Simulation summary

binary-encounter-Bethe (BEB) theory on Hartree-Fock orbitals with an ωB97M-V threshold predicts that gaseous WS2 (name: tungsten disulfide) (remark: not checked against measurements; Hartree-Fock's electronic state may differ from DFT's; a ground state's spin is unsure) has an electron-impact ionization rate constant (Maxwellian EEDF, T_e = 2 eV) of 6.1e-16 m³/s, an electron-impact ionization rate constant (Maxwellian EEDF, T_e = 3 eV) of 4.3e-15 m³/s, an electron-impact ionization rate constant (Maxwellian EEDF, T_e = 5 eV) of 2.4e-14 m³/s and an electron-impact ionization rate constant (Maxwellian EEDF, T_e = 10 eV) of 1.1e-13 m³/s.
ωB97M-V//r2SCAN+rVV10 predicts that the etch reaction LaF3(s) + Hdmae(g) → LaF2(dmae)(g) + HF(g) (dmae = 2-dimethylaminoethoxide) of LaF₃(s) (P-3c1) (remark: only r2SCAN+rVV10 has a lab check's verdict) has an overall energy of reaction per atom etched of 4.74 eV.
r2SCAN with HSE06 band edges gives O-site B in GaInO₄Zn (R3m) (lattice site of multiplicity 3 and Wyckoff letter a, bonded to 3 Ga, bond lengths averaging 1.91 Å) (remark: a lower state may be missing; a further charge may be stable) a maximum stable charge state of 5 e and a lowest stable charge state q of 2 e.
transition-state theory on r2SCAN+rVV10 predicts that the reaction O-H* + MoOF4 → O-MoOF3* + HF at a full inhibitor layer of acetic acid (bound by AcOH + OH* → C2H3O2* + H2O; 5.4 per nm²), less one molecule per cell, on amorphous Al₂O₃ with 7.2 OH/nm² (surface cell area 1.11 nm², p = 10 Pa) (remark: not checked against measurements; one patch of a glass that a learned potential made; the reference layer relaxed to a lower form; the slab has a lower form; with estimated vibrations) has a k_B T² d ln k/dT for the reaction from the adsorbed state at 400 °C of 1.52 eV, a lg(A/s⁻¹) for the forward reaction of the adsorbed reactant, T = 400 °C of 13.2, a log10(k/s⁻¹) from the adsorbed state at 400 °C of 1.9, a log10 of the reverse rate constant in s⁻¹ at 400 °C of 8.6 and a log10 of the probability of reaction per gas-surface collision at 400 °C of -8.6.
RPBE//r2SCAN+rVV10 gives the etch step Cl2(g) → Cl (near the surface, with no covalent bond to it) + Cl (on its neighbour Ge), with the surface's Ge-Ge parted (the first reaction of Cl2 near the Ge-Ge back bond of (*Ge)3GeCl) on Ge(111) capped by a monolayer of Cl, one on each topmost Ge (in-plane supercell area: 1.25 nm2) (remark: not checked against measurements) an initial-state adsorption energy E_ads (negative values indicate binding) of 0.10 eV.
scalar-relativistic CCSD(T) predicts that the isolated neutral As–Pd diatomic system (lowest-energy electronic solution found, vs. two non-interacting atoms) (remark: not checked against measurements) has an interaction energy at a separation of 1 Å of 170.0 eV, an interaction energy at a separation of 1.1 Å of 104.0 eV, an interaction energy at a separation of 1.2 Å of 63.49 eV, an interaction energy at a separation of 1.3 Å of 38.64 eV, an interaction energy at a separation of 1.4 Å of 23.22 eV and an interaction energy at a separation of 1.5 Å of 13.42 eV.
ωB97M-V/SMD//B3LYP-D4 gives the aqueous cleavage of the Si-O bond of Si(CH3)2F-OSiH3 (a cluster model of a low-k organosilicate) by water (3 further explicit waters, in pure water, associative path) (remark: this method missed its lab check; the change with temperature is unreliable; a lower path may exist) a ΔG‡ at 80 °C (maximum rise in G from the reactants or any prior minimum) of 117.4 kJ/mol, a common logarithm of the transition-state theory (TST) rate per bond per second in pure water at 80 °C of -4.5, a ΔG‡ at 160 °C (maximum rise in G from the reactants or any prior minimum) of 132.2 kJ/mol and a common logarithm of the transition-state theory (TST) rate per bond per second in pure water at 160 °C of -3.0.
HSE06 predicts that H in an interstitial position complexed with O-site F in monoclinic HfO₂ (oxygen site having 3 hafnium neighbours, mean distance 2.08 Å, excess of spin-up over spin-down worth 1 μB at charge +1 and 0 μB at charge 0, charge 0 relaxed to a metastable form) (remark: one charge is never the lowest (negative U)) has a (+/0) defect level above the top of the valence band of 5.43 eV and a donor ionization energy (+/0) of 0.29 eV.
r²SCAN predicts that a Zn atom (neighbours O at 1.90, 1.98 and 1.98 Å; H at 1.76 Å; nearest metal Zn at 2.99 Å; 1.76 Å from the defect) at an O vacancy holding one H (charge -1; as H on metal; the missing O was bonded to 2 In and 2 Zn; nearest metals Zn at 1.9 Å, In at 1.9 Å, Zn at 2.3 Å, In at 2.6 Å and Zn at 3.7 Å) in non-crystalline In–Ga–Zn oxide with [In]:[Ga]:[Zn] = 2:1:3 (remark: not checked against measurements; a learned potential made the glass; it may ionize in a larger cell; metals trap two of the electrons, and in HSE06 such forms are almost never as stable as charge +1; without the cell's charged background, about 0.2 eV higher per unit of positive charge; with the core hole its sign may differ) has an initial-state Zn 1s core-level shift (CLS) from the mean Zn binding energy in the defect-free film of 0.80 eV and a ΔE_B(Zn 1s, initial state) with respect to the same site in the defect-free cell of 0.67 eV.
ωB97M-V/SMD//B3LYP-D4 predicts that the oxidation of the Ge–H bond in GeH₃-H by peracetic acid in aqueous solution (one-step oxidation, [etchant] = 1 M, 3 extra explicit H2O) (remark: this method missed its lab check) has a G(reactant complex) − G(separated reactants) at 25 °C of 21.3 kJ/mol and a G(product complex) − G(separated reactants) at 25 °C of -340.5 kJ/mol.
ωB97M-V//ωB97X-D3(BJ) gives gaseous Ta(NH2)4 (name: tetraamidotantalum) a proportion of Ta 5d character in the vertically ionised molecular orbital of 83 %, a proportion of H 1s character in the vertically ionised molecular orbital of 13 % and a r.m.s. radius of the orbital that loses an electron on vertical ionisation of 1.5 angstrom.
transition-state theory on ωB97M-V//r2SCAN+rVV10 gives pivalic acid adsorbed on amorphous SiO₂ with 4.1 OH/nm² (1.45 nm² periodic slab model) (remark: not checked against measurements; one patch of a glass that a learned potential made; the slab has a lower form) a k_B T² d ln k_des/dT for molecular desorption at 250 °C of 1.20 eV, a log10(k_des/s⁻¹) for molecular desorption at 150 °C of 4.4, a log10(k_des/s⁻¹) for molecular desorption at 250 °C of 7.1, a log10(k_des/s⁻¹) for molecular desorption at 350 °C of 8.9 and a log10(k_des/s⁻¹) for molecular desorption at 450 °C of 10.3.
r2SCAN+rVV10 on rescaled rev-vdW-DF2 geometries predicts that the PtSi(011) slab with one Cu atom substituted at the Pt site 4.0 Å below its Si-terminated surface (indexed with b < a < c) (remark: the same calculation in rev-vdW-DF2 missed its lab check on pure metals) has a Cu_Pt defect formation energy with chemical potentials from solid Cu and solid Pt of 1.56 eV.
LDA on PBEsol geometries predicts that vacancies created by randomly removing W atoms in Al₅W (P6₃22) (concentration 38% on the tungsten sublattice, 6.2 per 100 sites overall) has a g(E_F), electronic density of states per atom at the Fermi level of 0.35 states/(eV atom).
optB88-vdW//rev-vdW-DF2 gives CH3NCNCH3 adsorbed on Si-terminated CoSi2(111) precovered with 16.1 Si per nm² (1.12 nm² cell) (remark: the same calculation in rev-vdW-DF2 missed its lab check on clean surfaces) an E_ad (negative = bound) of -1.69 eV and an adsorption energy relative to that on the clean surface (positive = destabilized) of 0.71 eV.
r2SCAN+rVV10//rev-vdW-DF2 gives splitting of chemisorbed HCHO into adsorbed HCO and a hydrogen adatom on Si-terminated MoSi₂(112) with the tetragonal structure (remark: not checked against measurements) a ΔE of reaction with adsorbates at infinite separation of 0.22 eV.